DFT results

Task: estimate the DFT (r2SCAN) result for MnAl₂Mg₂S₆ (space group C2/m, monoclinic).
Answer: mean bond length between the Al site and its 6 nearest neighbours 2.434 Å

Q: What does DFT (PBEsol) give for Al₂NiS₄ (space group C2/m, monoclinic) (remark: not the ground state; doubtful)?
A: The mean bond length between the Al site and its 6 nearest neighbours is 2.407 Å.

Q: What does hybrid DFT (HSE06) give for Mo₄Bi₃AlN₁₂ (space group C2, monoclinic)?
A: The mean bond length between the Al site and its 6 nearest neighbours is 2.134 Å.

Task: estimate the r2SCAN+rVV10 result for AlBi₂SbTe₆ (space group Pm, monoclinic).
Answer: mean bond length between the Al site and its 6 nearest neighbours 2.874 Å

Q: What does DFT (r2SCAN) give for AlSc₆LaN₈ (space group C2/m, monoclinic)?
A: The mean bond length between the Al site and its 6 nearest neighbours is 2.197 Å.

Q: What does hybrid DFT (HSE06) give for Al2Ti2O7 (space group C2/m)?
A: The mean bond length between the Al site and its 6 nearest neighbours is 1.987 Å.